Formula & Symmetry & System & Method & Remark & Result \\
\hline
A15 V3Pt & Pm-3n & - & LDA & - & density of states N(E) averaged over approximately E$_F$ ± 0.4 eV 1.203 states/eV per atom \\
Ni$_6$AgS$_8$ & No. 148 & $\mathrm{V_{S}}^{0}$ (next to 1 Ag and 3 Ni), calculated in a cell of 30 atoms & LDA & - & density of states N(E) averaged over approximately E$_F$ ± 0.4 eV 0.611 states/eV per atom \\
Zr5TaGe4 & P4/m & - & PBEsol & - & density of states N(E) averaged over approximately E$_F$ ± 0.4 eV 0.620 states/eV per atom \\
Zn$_7$Ga$_3$ & No. 2 & - & LDA & - & density of states N(E) averaged over approximately E$_F$ ± 0.4 eV 0.265 states/eV per atom \\
IrCuZn$_6$ & No. 25 & $\mathrm{Ni_{Cu}}$, substituted fraction x = 1/4 & PBEsol & - & density of states N(E) averaged over approximately E$_F$ ± 0.4 eV 0.300 states/eV per atom \\
Ta$_4$C$_2$SbAs & No. 187 & - & r2SCAN & - & density of states N(E) averaged over approximately E$_F$ ± 0.4 eV 0.351 states/eV per atom \\
Sc$_2$MoAl$_3$ & No. 166 & $\mathrm{V_{Sc}}^{0}$, calculated in a cell of 24 atoms & LDA & - & density of states N(E) averaged over approximately E$_F$ ± 0.4 eV 0.727 states/eV per atom \\
Sc$_2$S & No. 186 & $\mathrm{N_{S}}$, substituted fraction x = 1/8 & r2SCAN & doubtful: the average over energy may be far from the value at the Fermi level itself, and can even change the other way & density of states N(E) averaged over approximately E$_F$ ± 0.4 eV 0.842 states/eV per atom \\
Hf2ZrVSe8 & P2/m & neutral Hf vacancy (site 2 of 2), 24-atom cell & r2SCAN & - & density of states N(E) averaged over approximately E$_F$ ± 0.4 eV 0.359 states/eV per atom; spin polarization P close to the Fermi level 45.95 %; maximum spin magnetic moment on a single atom 1.487 Bohr magnetons \\
epsilon-W$_2$C & - & $\mathrm{Sc_{W}}$, substituted fraction x = 1/18 & LDA & - & density of states N(E) averaged over approximately E$_F$ ± 0.4 eV 0.505 states/eV per atom \\
NbMo$_{11}$Al$_4$ & No. 121 & - & HSE06 & - & density of states N(E) averaged over approximately E$_F$ ± 0.4 eV 0.325 states/eV per atom \\
Mg$_4$Bi$_3$ & No. 220 & $\mathrm{Bi_{Mg}}^{0}$, calculated in a cell of 28 atoms & r²SCAN+SOC & - & density of states N(E) averaged over approximately E$_F$ ± 0.4 eV 0.367 states/eV per atom \\
YZnGa$_2$ & No. 123 & $\mathrm{Ca_{Y}}$, substituted fraction x = 1/8 & r2SCAN & - & density of states N(E) averaged over approximately E$_F$ ± 0.4 eV 0.336 states/eV per atom \\
Y$_5$SbBi$_4$ & No. 71 & $\mathrm{V_{Bi}}^{0}$ (site 1 of 2), calculated in a cell of 30 atoms & HSE12 & - & density of states N(E) averaged over approximately E$_F$ ± 0.4 eV 0.152 states/eV per atom \\
WPd$_2$Pt & No. 69 & - & HSE06 & - & density of states N(E) averaged over approximately E$_F$ ± 0.4 eV 0.386 states/eV per atom \\
Ni$_3$GeSe$_4$ & No. 121 & $\mathrm{Se_{i}}^{0}$, calculated in a cell of 32 atoms & PBEsol & doubtful: the cells may differ in a second way, such as a distortion that only some of them made, so their differences needn't come from the stated change & density of states N(E) averaged over approximately E$_F$ ± 0.4 eV 0.610 states/eV per atom \\
Sc$_2$AsSb & No. 194 & $\mathrm{Li_{i}}^{0}$, calculated in a cell of 32 atoms & HSE06 & - & density of states N(E) averaged over approximately E$_F$ ± 0.4 eV 0.218 states/eV per atom \\
YPdAuIn & F-43m & - & HSE06 & - & density of states N(E) averaged over approximately E$_F$ ± 0.4 eV 0.417 states/eV per atom \\
Sr6ZnBi2 & P31m & neutral Sr vacancy (4-fold site), 27-atom cell & PBEsol & doubtful: the average over energy may be far from the value at the Fermi level itself, and can even change the other way & density of states N(E) averaged over approximately E$_F$ ± 0.4 eV 0.532 states/eV per atom \\
Mg$_{14}$AlSn & No. 149 & - & HSE06 & - & density of states N(E) averaged over approximately E$_F$ ± 0.4 eV 0.389 states/eV per atom \\
Sc$_7$TaAg$_4$Zn$_4$ & No. 12 & far configuration & r²SCAN+SOC & - & density of states N(E) averaged over approximately E$_F$ ± 0.4 eV 0.800 states/eV per atom \\
Ba$_3$LaSn$_2$O$_9$ & No. 164 & $\mathrm{La_{Ba}}^{0}$ (site 2 of 2), calculated in a cell of 30 atoms & PBEsol & - & density of states N(E) averaged over approximately E$_F$ ± 0.4 eV 0.582 states/eV per atom \\
Ti$_2$Zn$_5$Sn & No. 55 & $\mathrm{Cd_{Zn}}$ (site 3 of 3), substituted fraction x = 1/20 & HSE06 & - & density of states N(E) averaged over approximately E$_F$ ± 0.4 eV 0.340 states/eV per atom \\
Sn$_2$GeSi$_2$ & No. 12 & $\mathrm{Al_{Ge}}$, substituted fraction x = 1/6 & PBEsol & - & density of states N(E) averaged over approximately E$_F$ ± 0.4 eV 0.156 states/eV per atom \\